First-principles data

With r2SCAN, we obtain for a neutral Fe vacancy in FeIr6Pt (P4/mmm) (32-atom cell) a density of states within about 0.4 eV of the Fermi level of 1.098 states/eV per atom, a spin polarisation near the Fermi level of 10.25 % and a largest spin moment on one atom of 3.210 μB. Calculations on a neutral H interstitial in MgAu6Ag (P-6m2) (24-atom cell) with HSEsol yield a density of states within about 0.4 eV of the Fermi level of 0.249 states/eV per atom. Calculations on V3C2 (Cmcm) with PET-OMat-S (machine-learned potential) yield a formation energy of -0.53 eV per atom. Calculations on a neutral B interstitial in PtPd8 (I4/mmm) (27-atom cell) with r2SCAN yield a largest shift of a host atom of 0.096 Å.